## La₂AsSe (Pmmn)
r2SCAN results
lattice constant a: 4.350 Å
lattice constant b: 6.149 Å
lattice constant c: 8.716 Å

## ZrRhAl₂ (P4/mmm), Sn_Al defect, 1 in every 16 substituted
r2SCAN results
lattice constant a: 3.030 Å
lattice constant c: 7.097 Å
mean distance from the doped site to its 4 nearest neighbours: 2.694 Å
change in volume per atom: 1.321 %

## Ag₈CuIn₅ (P3m1)
PBEsol results
lattice constant a: 3.040 Å
lattice constant c: 33.15 Å

## Ge₃SiC (Cm)
r2SCAN results
lattice constant a: 12.03 Å
lattice constant b: 3.671 Å
lattice constant c: 9.007 Å
density: 4.927 g/cm³
mean distance to the nearest neighbour: 2.142 Å
β of the conventional cell: 119.0 °

## Zn₇S₄Se₃ (R3), Br_Se defect, 1 in every 6 substituted
r2SCAN results
lattice constant a: 10.41 Å
lattice constant c: 9.598 Å
mean distance from the doped site to its 4 nearest neighbours: 2.675 Å
change in volume per atom: 2.868 %

## ZrO2, (110) film, about 7 Å thick
PBEsol results
lattice constant a: 5.071 Å
lattice constant b: 7.289 Å
mean distance to the nearest neighbour: 2.023 Å
height between the outermost atoms: 5.783 Å

## Fe2CoPt7Ni4 (P4mm), Cu substituting for Ni (site 3 of 4), 12.5% Cu
PBEsol results
lattice constant a: 2.681 Å
lattice constant c: 25.43 Å
mean distance from the doped site to its 12 nearest neighbours: 2.642 Å
change in volume per atom: 0.305 %

## Mg₃ScZr₂ (C2/m), Ti_Zr defect (next to 3 Mg, 3 Sc and 6 Zr), 1 in every 12 substituted
r2SCAN results
lattice constant a: 19.95 Å
lattice constant b: 3.147 Å
lattice constant c: 10.11 Å
mean distance from the doped site to its 12 nearest neighbours: 3.130 Å
change in volume per atom: -0.918 %

## La₂AgP₂O (C2/m), Hg_Ag defect, 1 in every 6 substituted
r2SCAN results
lattice constant a: 15.27 Å
lattice constant b: 4.340 Å
lattice constant c: 10.21 Å
mean distance from the doped site to its 3 nearest neighbours: 2.533 Å
change in volume per atom: 0.390 %

## Cd₆S₅Te (Cm)
r2SCAN results
lattice constant a: 15.63 Å
lattice constant b: 4.249 Å
lattice constant c: 10.07 Å

## Pt₃AgCu₈ (Pmmm), Zn_Pt defect (next to 12 Cu), 1 in every 12 substituted
r2SCAN results
lattice constant a: 3.627 Å
lattice constant b: 3.774 Å
lattice constant c: 11.32 Å
mean distance from the doped site to its 12 nearest neighbours: 2.587 Å
change in volume per atom: -0.352 %

## Zr₃SiN (Cmcm), Ge_Si defect, 1 in every 6 substituted
r2SCAN results
lattice constant a: 3.472 Å
lattice constant b: 11.14 Å
lattice constant c: 8.611 Å
mean distance from the doped site to its 8 nearest neighbours: 2.815 Å
change in volume per atom: 0.277 %

## CrPd₁₄Ag (P4/mmm), In_Pd defect (site 1 of 5), 1 in every 28 substituted
r2SCAN results
lattice constant a: 5.570 Å
lattice constant c: 7.809 Å
mean distance from the doped site to its 12 nearest neighbours: 2.782 Å
change in volume per atom: 0.847 %

## Nb₅Cu₄Si₄ (I4/m)
r2SCAN results
lattice constant a: 10.18 Å
lattice constant c: 3.593 Å
lab value: a = 10.191, c = 3.6 Å (tetragonal, X-ray diffraction)

## Zn₂SiO₅ (Imm2), Ga_Si defect, 1 in every 4 substituted
r2SCAN results
lattice constant a: 7.741 Å
lattice constant b: 11.14 Å
lattice constant c: 5.163 Å
mean distance from the doped site to its 4 nearest neighbours: 1.819 Å
change in volume per atom: 2.499 %

## GeSi5C5Sn (P3), V substituting for Si (site 1 of 3), 1 in 15
r2SCAN results
lattice constant a: 5.681 Å
lattice constant c: 5.436 Å
mean distance from the doped site to its 3 nearest neighbours: 1.991 Å
change in volume per atom: 0.641 %